orthorhombic Zr3Ta2Os2Ir3 (space group Immm, no. 71) by PBE -> total magnetic moment per atom 0.0 Bohr magnetons per atom
tetragonal CsMnF4 (space group P4/n, no. 85) by r²SCAN (remark: the magnetic order is undecided) -> total magnetic moment per atom 0.7 Bohr magnetons per atom
monoclinic ordered Ba0.5Sr0.5MoO4 (space group C2/c, no. 15) by HSE06 -> total magnetic moment per atom 0.0 Bohr magnetons per atom
Ni(OH)3 (space group R3c) by r²SCAN+U+rVV10 -> total magnetic moment per atom 0.1 Bohr magnetons per atom